Calculated properties

* FeB-type HfB (Pnma): r2SCAN density 12.17 g/cm³, energy above competing phases 14 meV/atom, cohesive energy 7.07 eV/atom, states at Fermi level 0.37 per eV per atom [experiment: density = 12.19 g/cm³ (orthorhombic, theoretical density)]
* Ag6HgSiSe6 (No. 31): r2SCAN+rVV10 density 7.02 g/cm³, energy above competing phases 16 meV/atom, cohesive energy 3.15 eV/atom [experiment: Ag6HgSiSe6 (orthorhombic γ-phase): density = 6.929 g/cm³ (calculated from X-ray cell)]